trigonal CaLaAl2Si2 in P-3m1, no. 164 was studied in DFT-r2SCAN, where its interband imaginary permittivity ε″ at 0.5 eV equals 32, its interband imaginary permittivity ε″ at 0.75 eV equals 31, its interband imaginary permittivity ε″ at 1 eV equals 21, its interband imaginary permittivity ε″ at 1.25 eV equals 15, its interband imaginary permittivity ε″ at 1.5 eV equals 16 and its interband imaginary permittivity ε″ at 2 eV equals 16. SrPdPtIn2 in P4/nmm was studied in DFT-r2SCAN, where its interband imaginary permittivity ε″ at 3 eV equals 6.7 and its interband imaginary permittivity ε″ at 5 eV equals 5.1. Within DFT-r2SCAN, tetragonal ScMg2TiCu4 in P4/mmm, no. 123 is found to have an interband imaginary permittivity ε″ at 3 eV of 11 and an interband imaginary permittivity ε″ at 5 eV of 9.2. Within r2SCAN+rVV10, monoclinic La6Ge2SiSe3 in C2/m, no. 12 is found to have an interband imaginary permittivity ε″ at 0.5 eV of 20, an interband imaginary permittivity ε″ at 0.75 eV of 15, an interband imaginary permittivity ε″ at 1 eV of 13, an interband imaginary permittivity ε″ at 1.25 eV of 12, an interband imaginary permittivity ε″ at 1.5 eV of 11 and an interband imaginary permittivity ε″ at 2 eV of 7.5. Within DFT-r2SCAN, CaLa2Rh9 in R-3m is found to have an interband imaginary permittivity ε″ at 0.5 eV of 90, an interband imaginary permittivity ε″ at 0.75 eV of 58, an interband imaginary permittivity ε″ at 1 eV of 49, an interband imaginary permittivity ε″ at 1.25 eV of 41, an interband imaginary permittivity ε″ at 1.5 eV of 43 and an interband imaginary permittivity ε″ at 2 eV of 27. Within DFT-r2SCAN, tetragonal YRhZnGe2 in I-4m2, no. 119 is found to have an interband imaginary permittivity ε″ at 3 eV of 13 and an interband imaginary permittivity ε″ at 5 eV of 10. hexagonal Ca2Mg6Sn3 in P-62m, no. 189 was studied in DFT-r2SCAN, where its interband imaginary permittivity ε″ at 3 eV equals 17 and its interband imaginary permittivity ε″ at 5 eV equals 3.9. La6RuIrPt2 in R3 was studied in DFT-r2SCAN, where its interband imaginary permittivity ε″ at 3 eV equals 12 and its interband imaginary permittivity ε″ at 5 eV equals 7.7. monoclinic Th6PSe3S2 in C2/m, no. 12 was studied in r2SCAN+rVV10, where its interband imaginary permittivity ε″ at 0.5 eV equals 49, its interband imaginary permittivity ε″ at 0.75 eV equals 52, its interband imaginary permittivity ε″ at 1 eV equals 38, its interband imaginary permittivity ε″ at 1.25 eV equals 21, its interband imaginary permittivity ε″ at 1.5 eV equals 11 and its interband imaginary permittivity ε″ at 2 eV equals 5.0. tetragonal Zr4CrZn3 in P4/mmm, no. 123 was studied in DFT-r2SCAN, where its interband imaginary permittivity ε″ at 0.5 eV equals 43, its interband imaginary permittivity ε″ at 0.75 eV equals 36, its interband imaginary permittivity ε″ at 1 eV equals 35, its interband imaginary permittivity ε″ at 1.25 eV equals 26, its interband imaginary permittivity ε″ at 1.5 eV equals 25 and its interband imaginary permittivity ε″ at 2 eV equals 22. Within DFT-r2SCAN, tetragonal YFe2Ge2 in I4/mmm, no. 139 is found to have an interband imaginary permittivity ε″ at 0.5 eV of 27, an interband imaginary permittivity ε″ at 0.75 eV of 27, an interband imaginary permittivity ε″ at 1 eV of 28, an interband imaginary permittivity ε″ at 1.25 eV of 26, an interband imaginary permittivity ε″ at 1.5 eV of 24 and an interband imaginary permittivity ε″ at 2 eV of 15. HfZrCuGe4 in Cmcm was studied in DFT-r2SCAN, where its interband imaginary permittivity ε″ at 3 eV equals 20 and its interband imaginary permittivity ε″ at 5 eV equals 13.